amorphous SiO2 surface bearing 4.1 OH groups per nm², reaction O-H* + Si(nPr)(OMe)3 → O-Si(nPr)(OMe)2* + MeOH (Si(nPr)(OMe)3 = trimethoxy(propyl)silane), lateral cell area: 1.45 nm² by r²SCAN+rVV10 (remark: one patch of a glass that a learned potential made; the slab has a lower form) => final-state (FS) bond length of the new Si–O bond 1.63 Å